DFT results

PET-OMat-S (machine-learned potential) gives CsRbCa2P2 in P4mm a C44 of 5.94 GPa, a VRH Poisson's ratio of 0.290, a longitudinal sound speed in the polycrystalline material of 3.546 km/s, a transverse elastic wave velocity in the polycrystal of 1.928 km/s and a θD from the mean sound velocity of 196.7 K.

PET-MAD-S 1.6 (machine-learned potential) predicts that trigonal In6P3NSb2 in P3m1 has a C44 of 22.85 GPa, a VRH Poisson's ratio of 0.325, a Vickers hardness (empirical model) of 3.540 GPa, a longitudinal sound speed in the polycrystalline material of 4.089 km/s, a transverse elastic wave velocity in the polycrystal of 2.083 km/s and a θD from the mean sound velocity of 232.7 K.

MACE-MPA-0 (machine-learned potential) predicts that AlSiTaO6 in P42nm has a C44 of 142.8 GPa, a VRH Poisson's ratio of 0.245, a longitudinal sound speed in the polycrystalline material of 8.073 km/s, a transverse elastic wave velocity in the polycrystal of 4.694 km/s and a θD from the mean sound velocity of 728.1 K.

BEEF-vdW predicts that cubic IrSi2 in Fm-3m has a C44 of 28.35 GPa, a VRH Poisson's ratio of 0.449, a longitudinal sound speed in the polycrystalline material of 4.783 km/s, a transverse elastic wave velocity in the polycrystal of 1.457 km/s and a θD from the mean sound velocity of 197.8 K.

PET-MAD-S 1.6 (machine-learned potential) gives tetragonal Pb3HgS4 in P4/mmm a C44 of 17.46 GPa, a VRH Poisson's ratio of 0.310, a longitudinal sound speed in the polycrystalline material of 3.445 km/s, a transverse elastic wave velocity in the polycrystal of 1.808 km/s and a θD from the mean sound velocity of 204.6 K.

PET-OMat-S (machine-learned potential) gives rhombohedral Zr2Ti2Ru3N7 in R3m a C44 of 145.1 GPa, a VRH Poisson's ratio of 0.297, a longitudinal sound speed in the polycrystalline material of 7.424 km/s, a transverse elastic wave velocity in the polycrystal of 3.986 km/s and a θD from the mean sound velocity of 607.5 K.

SevenNet-l3i5 (machine-learned potential) gives rhombohedral BaPd4O8 in R-3m a C44 of 16.37 GPa, a VRH Poisson's ratio of 0.303, a longitudinal sound speed in the polycrystalline material of 4.514 km/s, a transverse elastic wave velocity in the polycrystal of 2.399 km/s and a θD from the mean sound velocity of 315.6 K.

MACE-MPA-0 (machine-learned potential) gives trigonal Pb2MnZnO2SeS in P3m1 a C44 of 6.46 GPa, a VRH Poisson's ratio of 0.387, a longitudinal sound speed in the polycrystalline material of 2.860 km/s, a transverse elastic wave velocity in the polycrystal of 1.228 km/s and a θD from the mean sound velocity of 148.4 K.

PET-OMat-S (machine-learned potential) predicts that Cr8Al in I4/mmm has a C44 of 92.70 GPa, a VRH Poisson's ratio of 0.257, a longitudinal sound speed in the polycrystalline material of 6.744 km/s, a transverse elastic wave velocity in the polycrystal of 3.857 km/s and a θD from the mean sound velocity of 559.9 K.

PET-OMat-S (machine-learned potential) gives MgBe4SSe4 in R3m a C44 of 25.90 GPa, a VRH Poisson's ratio of 0.268, a longitudinal sound speed in the polycrystalline material of 5.629 km/s, a transverse elastic wave velocity in the polycrystal of 3.170 km/s and a θD from the mean sound velocity of 397.4 K.

PBEsol gives cubic Re3Si in Fm-3m a C44 of 56.56 GPa, a VRH Poisson's ratio of 0.427, a longitudinal sound speed in the polycrystalline material of 4.805 km/s, a transverse elastic wave velocity in the polycrystal of 1.715 km/s and a θD from the mean sound velocity of 241.0 K.

MACE-MPA-0 (machine-learned potential) gives tetragonal Cs2CdF4 in I4/mmm a C44 of 7.76 GPa, a VRH Poisson's ratio of 0.316, a longitudinal sound speed in the polycrystalline material of 3.100 km/s, a transverse elastic wave velocity in the polycrystal of 1.608 km/s and a θD from the mean sound velocity of 190.2 K.